Calculated properties

r2SCAN+rVV10 run on polar orthorhombic (Pca21) Hf0.5Zr0.5O2 with Sr on 6.25% of the cation sites and compensating vacancies on 3.12% of the O sites, stress-free, one quasi-random Hf15Zr15Sr2O62 cell finished: average AIM (Bader) charge of Sr = 1.60 e, average AIM (Bader) charge of Hf = 2.72 e, average AIM (Bader) charge of Zr = 2.68 e, average AIM (Bader) charge of O = -1.36 e
r2SCAN+rVV10 run on ZrO2 (polar orthorhombic Pca2₁) doped with Sr on 3.12% of the cation sublattice and charge-balanced by vacancies on 1.56% of O sites, (001) film, ε_xx = ε_yy = +2%, single SQS cell (Zr31SrO63) finished: average AIM (Bader) charge of Sr = 1.60 e, average AIM (Bader) charge of Zr = 2.69 e, average AIM (Bader) charge of O = -1.35 e
r2SCAN+rVV10 run on HfO2 (polar orthorhombic Pca2₁) doped with Sr on 6.25% of the cation sublattice and charge-balanced by vacancies on 3.12% of O sites, (001) film, ε_xx = ε_yy = +2%, single SQS cell (Hf30Sr2O62) finished: average AIM (Bader) charge of Sr = 1.60 e, average AIM (Bader) charge of Hf = 2.72 e, average AIM (Bader) charge of O = -1.37 e
r2SCAN+rVV10 run on HfO2 (polar orthorhombic Pca2₁) doped with Sr on 3.12% of the cation sublattice and charge-balanced by vacancies on 1.56% of O sites, in-plane lattice fixed to the polar phase's (111) plane at -3% biaxial strain, most stable orientation of this phase, one Hf31SrO63 special quasirandom structure finished: average AIM (Bader) charge of Sr = 1.58 e, average AIM (Bader) charge of Hf = 2.72 e, average AIM (Bader) charge of O = -1.36 e
r2SCAN+rVV10 run on O-deficient, Sr-doped monoclinic HfO2 (P21/c), 9.38% of cation sites holding Sr and 4.69% of O sites empty for charge neutrality, fully relaxed Hf29Sr3O61 supercell, one special quasi-random structure finished: average AIM (Bader) charge of Sr = 1.59 e, average AIM (Bader) charge of Hf = 2.71 e, average AIM (Bader) charge of O = -1.37 e
r2SCAN+rVV10 run on O-deficient, Sr-doped monoclinic Hf0.5Zr0.5O2 (P21/c), 3.12% of cation sites holding Sr and 1.56% of O sites empty for charge neutrality, in-plane lattice fixed to the polar phase's (001) plane at -2% biaxial strain, most stable orientation of this phase, one Zr16Hf15SrO63 special quasirandom structure finished: average AIM (Bader) charge of Sr = 1.59 e, average AIM (Bader) charge of Hf = 2.71 e, average AIM (Bader) charge of Zr = 2.67 e, average AIM (Bader) charge of O = -1.35 e
r2SCAN+rVV10 run on tetragonal (P42/nmc) ZrO2 with Sr on 6.25% of the cation sites and compensating vacancies on 3.12% of the O sites, clamped to the polar phase's (111) plane at +2% biaxial strain, in its own lowest orientation, one quasi-random Zr30Sr2O62 cell (remark: the tetragonal cell is distorted, and is tetragonal only on average) finished: average AIM (Bader) charge of Sr = 1.60 e, average AIM (Bader) charge of Zr = 2.69 e, average AIM (Bader) charge of O = -1.35 e
r2SCAN+rVV10 run on Sr-doped, O-deficient tetragonal Hf0.75Zr0.25O2 (P42/nmc) with Sr on 3.12% of cation sites and compensating vacancies on 1.56% of O sites, fully relaxed Hf23Zr8SrO63 supercell, one special quasi-random structure (remark: the tetragonal cell is distorted, and is tetragonal only on average) finished: average AIM (Bader) charge of Sr = 1.60 e, average AIM (Bader) charge of Hf = 2.73 e, average AIM (Bader) charge of Zr = 2.69 e, average AIM (Bader) charge of O = -1.36 e
r2SCAN+rVV10 run on ZrO2 (polar orthorhombic Pca2₁) doped with Sr on 9.38% of the cation sublattice and charge-balanced by vacancies on 4.69% of O sites, fully relaxed Zr29Sr3O61 supercell, one special quasi-random structure finished: average AIM (Bader) charge of Sr = 1.60 e, average AIM (Bader) charge of Zr = 2.67 e, average AIM (Bader) charge of O = -1.35 e
r2SCAN+rVV10 run on antipolar Pbca-Hf0.5Zr0.5O2 with 3.12% of the host cations replaced by strontium and 1.56% of the oxygen sites left vacant to compensate, fully relaxed Zr16Hf15SrO63 supercell, one special quasi-random structure finished: average AIM (Bader) charge of Sr = 1.60 e, average AIM (Bader) charge of Hf = 2.73 e, average AIM (Bader) charge of Zr = 2.69 e, average AIM (Bader) charge of O = -1.36 e
r2SCAN+rVV10 run on O-deficient, Sr-doped monoclinic ZrO2 (P21/c), 6.25% of cation sites holding Sr and 3.12% of O sites empty for charge neutrality, fully relaxed Zr30Sr2O62 supercell, one special quasi-random structure finished: average AIM (Bader) charge of Sr = 1.59 e, average AIM (Bader) charge of Zr = 2.67 e, average AIM (Bader) charge of O = -1.34 e
r2SCAN+rVV10 run on Sr-doped, O-deficient tetragonal HfO2 (P42/nmc) with Sr on 3.12% of cation sites and compensating vacancies on 1.56% of O sites, fully relaxed Hf31SrO63 supercell, one special quasi-random structure (remark: the tetragonal cell is distorted, and is tetragonal only on average) finished: average AIM (Bader) charge of Sr = 1.60 e, average AIM (Bader) charge of Hf = 2.73 e, average AIM (Bader) charge of O = -1.37 e